DFT results

Calculations on HfSi2N4 in Cc with GGA-PBEsol yield a density of 6.513 g/cm³, a mean distance to the nearest neighbour of 1.761 Å, a lattice constant a of 6.202 Å, a lattice constant b of 9.590 Å, a lattice constant c of 5.681 Å and a β of the conventional cell of 118.7 °. With PET-OMat-S (machine-learned potential), we obtain for BaGa2As2 in P21/c (under biaxial strain of +2.4% in the (001) plane, other dimensions fixed) an energy relative to the unstrained cell of 7.622 meV/atom and a mean in-plane stress, positive in tension of 1.778 GPa. Calculations on CaAl2ZrO6 in R32 with LAK yield a computed smallest direct gap of 4.263 eV. Calculations on AlBSb2 in R3m (pressure: 3 GPa) with GGA-PBEsol yield a density of states within about 0.2 eV of the Fermi level of 0.104 states/eV per atom. Calculations on ordered W0.25Mo0.75N in P-6m2 with DFT-LDA yield an elastic constant C33 of 833.5 GPa, an elastic constant C44 of 252.0 GPa, a Poisson's ratio (Hill average) of 0.252, a longitudinal speed of sound in a polycrystal of 8.026 km/s, a transverse speed of sound in a polycrystal of 4.623 km/s and an elastic Debye temperature of 715.4 K. With GW (G0W0 from PBE), we obtain for LaYSc2O6 in P3m1 a computed smallest direct gap of 5.414 eV. Calculations on Ru2Co3Au3 in P4mm with MACE-MPA-0 (machine-learned potential) yield a bulk modulus of 165 GPa. Calculations on ordered Ge1.5Si1.5N4 in Imm2 (+2.25% strain applied along the [100] axis) with GGA-PBE yield a computed smallest direct gap of 2.000 eV. With GGA-PBEsol, we obtain for MnTi2O4 in Fd-3m (+1% uniaxial strain along [110]) a net moment of 0.53 μB per atom. With optB86b-vdW, we obtain for a freestanding sheet of BiSbSe3 (remark: doubtful) an electron affinity of 5.15 eV. With vdW-DF, we obtain for PbGe2SnTe5 in P3m1 (pressure: 2 GPa) (remark: doubtful) a density of states within about 0.2 eV of the Fermi level of 0.496 states/eV per atom. With GGA-PBE, we obtain for CdZnTe2 in P-4m2 a mean electron mass of 0.07 electron masses. With GGA-PBE, we obtain for WNb in Cmmm (constrained to the WMo lattice) a bulk modulus of 295 GPa. Calculations on GeV3C3Sn in P3m1 with DFT-LDA yield a computed band gap of 0.00 eV. With HSE06@PBE, we obtain for Mg2Zn4S5Se in P3m1 a computed smallest direct gap of 2.756 eV. With GGA-PBE, we obtain for Al6P2NAs3 in P31m a volume of 19.8 Å³ per atom. With GGA-PBEsol, we obtain for SiO2 in P6422 (+0.8% biaxial strain in the (0001) plane) a strain normal to the (0001) plane of -0.966 %. Calculations on Ti2RhCu in P4/mmm with GGA-PBEsol yield a density of states within about 0.2 eV of the Fermi level of 1.170 states/eV per atom and a mean Fermi velocity of 2.068 10⁵ m/s. With GGA-PBE, we obtain for Au2NiIn in Pmmm a computed band gap of 0.00 eV. Calculations on titanium mononitride with GGA-PBEsol yield an energy of formation of -1.98 eV per atom. As measured, it has a formation enthalpy of -337.86 kJ/mol (298 K). With r2SCAN+rVV10, we obtain for ScZnInO4 in R3m (-2.4% strain applied along the [11-20] axis) a volume of 12.4 Å³ per atom. Calculations on InGaS3 in C2/m (+0.5% isotropic strain within the (001) plane) with r²SCAN yield an energy relative to the unstrained cell of 0.395 meV/atom and a mean in-plane stress, positive in tension of 0.692 GPa. With GGA-PBE, we obtain for Y3Sc4N7 in Cm a volume of 12.9 Å³ per atom. With HSE06@PBE, we obtain for Y3AlO6 in R3 (-3.6% strain applied along the [11-20] axis) a computed band gap of 6.48 eV. With SevenNet-l3i5 (machine-learned potential), we obtain for CdMgSSe in P3m1 a volume of 26.6 Å³ per atom. With PBE+U, we obtain for YErFe2O6 in Pmc21 a volume of 11.4 Å³ per atom. With PBE+D3(BJ), we obtain for Cs2Te3 in Cmc21 (applied [100]–[010] shear of +1.5%) a computed smallest direct gap of 0.693 eV. Calculations on a freestanding sheet of ordered PbSn0.5Ge0.5S2 with DFT-LDA yield a lattice constant a of 3.973 Å, a lattice constant b of 4.153 Å, a mean distance to the nearest neighbour of 2.559 Å and a height between the outermost atoms of 8.305 Å. Calculations on Co3Cu2 in P3m1 (-2% isotropic strain within the (0001) plane) with MEAM (force field) yield an energy relative to the unstrained cell of 9.940 meV/atom and a mean in-plane stress, positive in tension of -7.282 GPa. With SevenNet-l3i5 (machine-learned potential), we obtain for CdNi2Si in P63/mmc an elastic constant C44 of 54.84 GPa, a Poisson's ratio (Hill average) of 0.312, a longitudinal speed of sound in a polycrystal of 4.844 km/s, a transverse speed of sound in a polycrystal of 2.534 km/s and an elastic Debye temperature of 350.1 K. With MACE-MPA-0 (machine-learned potential), we obtain for L12 NbRu3 in Pm-3m (at 5 GPa) a volume of 14.8 Å³ per atom. With r²SCAN, we obtain for TiV3O8 in P2/m a volume of 10.0 Å³ per atom.